Computed values

When a surface Al atom (bonded to 6 Al, and to Cl and W of the adsorbate; 0.4 Å above the adsorbate-free surface's top heavy atom; one of 2 alike) beside intact adsorbed WCl5 on clean Al(111) (θ = 0.91 nm⁻²) is calculated with r2SCAN+rVV10 (remark: may be in another magnetic state), the shortest bond length Al-Al is 2.80 Å, the longest bond length Al-Al is 3.01 Å, the bond length Al-Cl (to the adsorbate) is 2.38 Å and the bond length Al-W (to the adsorbate) is 2.73 Å.